HISS gives interstitial H near the interface of non-crystalline SiO₂ on β-Ga₂O₃(010) (d = 1.6 Å from interface 2 into a-SiO₂, bonding: 1 O (q = +1), 1 Ga (q = -1)) (remark: one site in one model; its depth differs with its charge; the same calculation in HSE06 missed its lab check) an E(+1/-1) − EV(β-Ga₂O₃) of 4.43 eV. ωB97M-V/SMD//B3LYP-D4 gives the aqueous cleavage of the Si-N bond of SiF3-NHSiH3 (a cluster model of silicon nitride) by OH⁻ (2 further explicit waters, etchant at 1 mol/L, associative path) (remark: this method missed its lab check) an electronic energy of the reactant complex relative to the isolated reactants of -64.0 kJ/mol, a ΔE_elec of TS1 (Si–O formation, H transfer) vs. separated reactants of -33.2 kJ/mol, an electronic energy of the first intermediate (adduct) relative to the separated reactants of -159.4 kJ/mol, an electronic energy of the hydrogen-transfer transition state (TS2) referenced to the infinitely separated reactants of -82.7 kJ/mol, an electronic energy of the second intermediate (adduct) relative to the isolated reactants of -89.7 kJ/mol and an Eel(TS3, Si–N breaking and H transfer) − Eel(separated reactants) of -89.4 kJ/mol. optB88-vdW//rev-vdW-DF2 gives the reaction SiN(CH3)2* + H* → HN(CH3)2* + Si* on Si/Ti-terminated Ti5Si3(0001) (remark: not checked against measurements; the program warned about an electronic state) a reaction energy with each species adsorbed separately of 1.30 eV. r2SCAN+rVV10 gives 5-atom iron cluster on an unsupported MoS₂ monolayer with one out of 16 upper-layer S atoms missing (lowest-energy isomer identified, without surface reaction) (remark: this method missed its lab check; each separated part has a vacancy of its own; rests on an intact structure that is metastable against reacting with the surface) an energy required to detach a single atom from the cluster onto the bare surface as an isolated adatom of -0.15 eV and a binding energy relative to separate adsorbed clusters of 3 and 2 atoms (positive if bound) of 0.73 eV. ωB97X-D3(BJ) gives the gas-phase reaction GeCl₃OCH₃ + CH₃OH → GeCl₂(OCH₃)₂ + HCl an interatomic distance R(Ge-O) of the newly created bond in the first product of 1.74 Å, a MBO(Ge–O) for the new bond in the first product of 1.13, a partial atomic charge (Hirshfeld) on Ge in product 1 of 0.54 e, a newly formed H–Cl bond distance in product 2 of 1.28 Å and a Mayer bond order of the new H-Cl bond in the second product of 0.99. rev-vdW-DF2 on r2SCAN+rVV10 geometries predicts that the reaction La-O + H2O → La-OH + H-O of one molecule with one La-O bond in La₂O₃ with an amorphous structure (local geometry of one site picked for a low-energy final state: 2.39 Å bond from the attacked La (6 O ligands) to the leaving O (bound to 3 La, angles to the bond 105° and 106°)) (remark: the same calculation in r2SCAN+rVV10 missed its lab check on reaction energies; a learned potential made the glass; other bonds change too; the search is unsure in glasses with a metal; the molecule falls apart with no barrier; the attacked bond doesn't fully break) has an overall reaction energy from the free gas molecule and guest-free glass to the product (negative if downhill) of -1.89 eV. CCSD(T)//ωB97X-D3(BJ) gives the gas-phase dissociative electron attachment e⁻ + AlCl2(OtBu) → AlCl(OtBu)⁻ + Cl (remark: not checked against measurements) a 0 K thermochemical threshold energy of 3.08 eV. r2SCAN molecular dynamics predicts that one impact of a neutral 50 eV Kr atom on fluorinated monoclinic HfO2(-111), with 18.3 F per nm² (incident along the normal, on a line that passes 1.14 Å from F 1.0 Å above the top and 1.30 Å from Hf 0.5 Å below the top, slab at 0 K) (remark: one trajectory, not a mean) has a maximum depth d_max of Kr below the topmost host atom (negative above it) of 0.33 Å, a projectile–F distance of closest approach of 1.76 Å, a projectile–Hf distance of closest approach of 1.86 Å, a projectile–O distance of closest approach of 2.02 Å, an energy of the most energetic O recoil in the target of 1.56 eV and an energy of the most energetic Hf recoil in the target of 6.25 eV. HSE06 gives N on O's site next to Si on Zr's site in monoclinic ZrO2 (space group P21/c) (charge 0, spin 1/2, on the O site with 4 Zr at a mean 2.21 Å, about C1 symmetry, nucleus: Si with 3 O at 1.65 to 1.70 Å and 1 N at 1.77 Å, part of the defect, 1.77 Å from the atom with the most spin) (remark: this charge is never the stable one; the isotropic part lacks core polarization) a weakest principal silicon-29 hyperfine coupling of 37.8 MHz, a ²⁹Si A-tensor principal component of second-largest magnitude of 39.0 MHz and a ²⁹Si principal hyperfine coupling constant of largest magnitude of 41.3 MHz. r2SCAN gives the nitrogen–carbon complex (N_{Si}–Cᵢ) in silicon (Si) (total magnetic moment 0 μB for q = +1 and 1 μB for q = 0) a ΔQ in the one-dimensional configuration coordinate diagram (+1/0) of 1.75 amu^½ Å and a largest atom displacement on changing charge state, +1/0 of 0.31 Å. r2SCAN+rVV10 gives the reaction SiH3Cl(g) → SiH3* + Cl* (dissociative adsorption) at the two atoms of one dimer (bare Ge and bare Ge) on otherwise Cl-covered Ge(001) with a (2×1) reconstruction (2.56 nm² supercell) a d(Si–Ge) at the TS (bond formed) of 2.82 Å, a d(Cl–Ge) at the TS (bond formed) of 2.32 Å, a R(Si-Cl) in the transition-state geometry, bond broken of 2.42 Å and a minimum possible magnitude of the imaginary frequency at the saddle point of 242 cm⁻¹. r2SCAN predicts that an O atom (bonded to 2 In and 2 Zn; 3.70 Å from the defect) at an O vacancy (charge +2; the missing O was bonded to 1 In, 1 Ga and 2 Zn; nearest metals Ga at 2.0 Å, Zn at 2.1 Å, Zn at 2.5 Å, In at 2.7 Å and Ga at 3.5 Å) in amorphous In-Ga-Zn oxide (In:Ga:Zn = 1:3:2) (remark: not checked against measurements; a learned potential made the glass; includes a lasting rearrangement of the glass; without the cell's charged background, about 0.2 eV higher per unit of positive charge; with the core hole its sign may differ) has an initial-state oxygen 1s core-electron binding energy minus its mean value in the film without defects of 0.15 eV and a change in the atom's initial-state O 1s binding energy on introducing the defect of 0.01 eV. r2SCAN+rVV10 predicts that the ligand transfer O* + Hacac → O-H* + acac*, which hands acac to a top W atom (originally bonded to 5 O) on bare monoclinic WO3(001) (1.08 nm² cell) (remark: its electronic state is in doubt; other bonds change too) has a ΔZPE of reaction (separated reactants → product) of 0.03 eV. RPBE//r2SCAN+rVV10 predicts that the reaction Si2H6(g) → SiH3* + SiH3* (dissociative adsorption) at two neighbouring top atoms (bare Si and bare Si) on 4H-SiC(0001) with all other sites capped by H (0.98 nm² supercell) (remark: not checked against measurements; its electronic state is in doubt) has a reaction energy with the separated reactants as the zero of energy, to the product of -1.76 eV. HSE06 ΔSCF predicts that a Zr atom (bonded to 7 O at 2.01 to 2.63 Å; 2.5 Å from the defect's centre; 1.5 Å into the orthorhombic Hf0.5Zr0.5O2 from the interface) at an O vacancy with added N (charge +3; spin moment 2 μB; 0.1 Å into the orthorhombic Hf0.5Zr0.5O2 from the interface) in a stack of orthorhombic Hf0.5Zr0.5O2(100) on amorphous SiO2 (remark: atoms' shifts narrowly missed their lab check; one small model of the interface; the alloy is an ordered stand-in; the mean of any spin-split line; includes a wider rearrangement of the stack; atoms move off their sites) has a Zr 3d XPS shift relative to the mean line of pristine orthorhombic Hf₀.₅Zr₀.₅O₂ of 1.07 eV. a mean-field microkinetic model on rev-vdW-DF2 (worse than guessing on published processes) predicts that thermal ALD of Rh on Rh(211) from Rh(EtCp)(cod), then N2H4 (doses: 10 Pa for 2 s then 100 Pa for 10 s, with 5 s purges, cod: 1,5-cyclooctadiene) (remark: this model missed its lab check; every site acts as a step edge in the model; the precursor already loosens a ligand as it lands; the model has no sink for the precursor's carbon, so any that stays limits growth; self-limited growth, with solid C favoured) has a net Rh gain per ALD cycle at a substrate temperature of 300 °C of 0.40 atoms/nm². r2SCAN predicts that a tungsten dopant on an indium site (W_{In}) in InAlP₂ (space group P4̄m2) has a r_min(W–P), charge state q = +2 of 2.36 Å, an off-center distance of the W dopant, charge state +2 of 0.02 Å, a r_min(W–P), charge state q = +1 of 2.39 Å and an off-center distance of the W dopant, charge state +1 of 0.01 Å. PBEsol ΔSCF on r2SCAN+rVV10 geometries gives a Hf atom (bonded to 4 N, and to O of the surface) of intact adsorbed Hf(NEtMe)4 on amorphous InGaZnO4 with 6.9 OH per nm² (coverage 0.43 per nm²) (remark: not checked against measurements; one small patch, and a learned potential made the glass; the surface is metastable, as it has a lower form; at best metastable, as a reacted form is lower; less sure for a transition metal in a compound) a chemical shift of the Hf 4f7/2 binding energy relative to hafnium bonded to 4 nitrogen atoms in gaseous tetrakis(ethylmethylamido)hafnium of -0.01 eV. HSE06-D3(BJ)//r2SCAN+rVV10 gives the etch step (*O)2SiF2 + HCl(g) → (*O)SiClF2 + *OH (HCl breaking the Si-O back bond; once the site has reacted with 1 HF) on α-quartz SiO₂(101̄0) with 7.6 × 10¹⁴ vicinal silanols cm⁻² (cell area 1.31 nm²) a theoretical Eg of the thin slab before reaction, surface states included of 7.31 eV, an E_HOMO (slab, before reaction, vs. vacuum) of -9.23 eV, a lowest unoccupied level of the slab relative to the vacuum level before reaction of -1.92 eV, a theoretical thin-slab bandgap (transition state, surface states included) of 6.74 eV and a theoretical electronic gap of the thin slab model with surface-bound products, counting surface states of 7.16 eV. r2SCAN gives the defect pair of interstitial nitrogen and off-center fluorine substituting for ruthenium in ruthenium (Ru) (space group P6₃/mmc) (96-site cell, pair separation 3.54 Å, no common host neighbours, F with 3 and N with 6 Ru neighbours) an excess relaxation volume of the pair over the two separated defects combined of -0.5 Å3, a largest shift in position of any host atom of 0.17 Å, a partial charge on fluorine from Bader analysis of -0.68 e, a d_min(F-Ru) of 2.16 Å, a displacement of F from the ideal lattice site of 0.71 Å and a partial charge on nitrogen from Bader analysis of -1.10 e. HSE06 predicts that an Al vacancy near the interface of SiO₂ on polar Al₀.₂₅Ga₀.₇₅N surfaces (depth 1.4 Å in Al₀.₂₅Ga₀.₇₅N, interface 2 = N-polar (0001̄) Al₀.₂₅Ga₀.₇₅N meeting SiO₂, 4 N nearest neighbours) (remark: one site in one model; the defect moves or rebonds away from this site; includes a wider rearrangement of the stack; not converged with the cell's size; this method missed its lab check; includes rebonding) has a vertical transition level relative to the valence band maximum of Al₀.₂₅Ga₀.₇₅N, q = +3 → +2 of 2.33 eV, an E_relax after vertical transition (+3 → +2) of 1.18 eV and a ΔQ = (Σ mi ΔR_i²)^½ between charge states +3 and +2 of 27.2 amu^½ Å. optB88-vdW//rev-vdW-DF2 predicts that Pt(cyclo[C(CH₂)CHCHCHCH]) on the Pt(111) surface (remark: the same calculation in rev-vdW-DF2 missed its lab check; an adsorbate's ring lies on the surface, and has nearly left its metal) has a ΔEf (vs. Pt(s), CH₄(g), H₂(g)) of 5.80 eV. RPBE+D4 gives S at the coincidence interface of Ru(0001) with two sheets of graphene (0.82 nm² per solute atom, 13:16 coincidence of surface unit cells, 13.9° in-plane rotation, strain in graphene of -1% and -1%) (remark: the same calculation in r2SCAN missed its lab check; an idealized interface, with no sites tried inside the graphene; its dispersion energy is unsure; its electronic state is unsure) a Rice-Wang change in work of separation per solute atom, solute on the Ru fracture surface (negative if embrittling) of -1.85 eV. PBEsol on HSE06 geometries gives a Si dangling bond (backed by three Si) (charge -1; 0.5 Å into the Si from the interface; nearest its centre are Si at 0.0 Å, Si at 2.4 Å and Si at 2.4 Å) in a stack of compressively strained SiO₂/Si(001) (1.5% biaxial) (remark: atoms' shifts narrowly missed their lab check; one small model of the interface) an initial-state shift in the 2p binding energy of one silicon atom caused by the defect centered 0.0 Å away of -1.00 eV, a defect-induced Si 2p core-level binding energy shift (initial-state approximation, mean of 2 atoms at 2.4 Å from the defect centre, lower-valued of 2 groups there) of -0.51 eV, a defect-induced Si 2p core-level binding energy shift (initial-state approximation, single atom at 2.4 Å from the defect centre, higher-valued of 2 groups there) of -0.45 eV, an initial-state shift in the 1s binding energy of one oxygen atom caused by the defect centered 3.1 Å away of -0.30 eV, an initial-state shift in the 1s binding energy of one oxygen atom caused by the defect centered 3.3 Å away of -0.48 eV and an initial-state shift in the 1s binding energy of one oxygen atom caused by the defect centered 3.5 Å away of -0.31 eV. HSE06 gives an unsaturated Ga bond with As_2O back-bonds near the interface of Al₂O₃ on cation-terminated In₀.₅Ga₀.₅As(001) (0.5 Å into the In0.5Ga0.5As from interface 1, the upper cation-terminated (001) face of In0.5Ga0.5As against Al2O3, total charge 0, reaction: Ga-H → bare Ga + H on a nearby anion) (remark: one path at one site in one model; not checked against measurements) a forward barrier height of 1.24 eV, a reverse activation energy of 0.36 eV and a reaction energy (negative = exothermic) of 0.87 eV. PBEsol on r2SCAN+rVV10 geometries gives a wurtzite-phase AlN (0001) layer between two grounded Ti-terminated TiN (111) contacts (8 cation planes thick, rock-salt TiN strained to fit the film, abrupt single-domain model, with 1 N added for each outermost cation at its top interface) (remark: not checked against measurements; an electrode reconstructed) a shift in the average of the top and bottom electron barriers on switching the polarization from down to up of -0.50 eV and an areal energy difference ΔE/A (polarised up minus polarised down) of -4.40 J m-2. RPBE predicts that a single Mg adatom on Cu(110) (remark: the same calculation in r2SCAN+rVV10 missed its lab check on metal adatoms) has an energy change on adsorbing an isolated atom on the surface (negative if bound) of -1.570 eV. harmonic transition-state theory on RPBE//rev-vdW-DF2 predicts that the loss of one F atom from adsorbed MoO₂F₂ to the Mo(110) surface, leaving MoO₂F* and F*, at a C₂H₅ precoverage of 3.6 per nm² (supercell area of 1.12 nm²) (remark: may be too fast, as any rise to the separated fragments isn't counted) has a log10 kf(200 °C) in s⁻¹ of 7.5, a log10 kf(300 °C) in s⁻¹ of 8.5, a log10 kf(400 °C) in s⁻¹ of 9.2 and a log₁₀ of the reaction probability per gas-surface collision at 300 °C, without blocking by the layer of 0.0. rev-vdW-DF2 on r2SCAN+rVV10 geometries gives one Kr atom in organosilicate glass (SiCOH) with CH3/Si = 1 (Si₂₂C₂₂O₃₃H₆₆ model) (in the limiting constriction of one cell, whose centre lies 1.63 Å from the nearest atom of the undistorted network, shortest contact 2.71 Å for Kr···H) (remark: not checked against measurements; the glass is a bond-switching model) an activation energy of permeability (peak of the lowest-barrier path across the glass, gas-phase reference) of 0.26 eV and a percolation barrier for diffusion through the glass, measured from the deepest site of 0.44 eV. r2SCAN+rVV10 on r2SCAN geometries predicts that an extra In atom in amorphous LaAlO3 (charge +3, Fermi level at mid-gap, mean over cells' lowest sites) (remark: not checked against measurements; a learned potential made the glass) has a heat of solution relative to bulk In of 0.58 eV and a solution energy relative to a free In atom of -2.06 eV. r2SCAN+rVV10//rev-vdW-DF2 gives CH₂CH₂OH* on Ir(111) at an EtCp precoverage of 1.9 nm⁻² (supercell area of 1.61 nm²) (remark: the same calculation in rev-vdW-DF2 missed its lab check on clean surfaces; the clean surface's cell may differ in width) a change in E_ads with respect to the pristine surface (positive = less strongly bound) of 0.26 eV. optB88-vdW//rev-vdW-DF2 predicts that MoF₆* + SiI₃* → MoF₅* + SiFI₃* on Mo₅Si₃(110) (Si termination) (remark: the same calculation in rev-vdW-DF2 missed its lab check; the path may rise further; a much lower path may exist; only an estimate, as no saddle converged; further bonds break past the saddle) has a transition-state energy relative to the separately adsorbed reactants of 1.03 eV.